First-principles data

According to r2SCAN meta-GGA, N on Te's site at the Te core of the 30° Shockley partial in CdTe (F-43m) (Burgers vector 1/6⟨112⟩, line direction ⟨110⟩, glide plane (111), lowest-energy core found, one defect per 18.5 Å of line) has a distance from N to its nearest atom (at the core, charge +1) of 2.15 Å, a Löwdin charge of N (at the core, charge +1) of -1.54 e, a distance of its best site from the core's centre (charge +1) of 2.3 Å and an excess Voronoi volume of its best site in the clean core (charge +1) of -1.4 %.

According to r2SCAN meta-GGA, N on C's site at the C core of the basal 90° Shockley partial in SiC (P6<sub>3</sub>mc) (4H polytype, Burgers vector 1/3⟨1-100⟩, line along ⟨11-20⟩, glide plane (0001), core structure: glide set, with the single-period reconstruction, one defect per 12.3 Å of line) has a distance from N to its nearest atom (at the core, charge +1) of 1.82 Å, a Löwdin charge of N (at the core, charge +1) of -0.89 e, a distance of its best site from the core's centre (charge +1) of 2.7 Å and an excess Voronoi volume of its best site in the clean core (charge +1) of -7.2 %.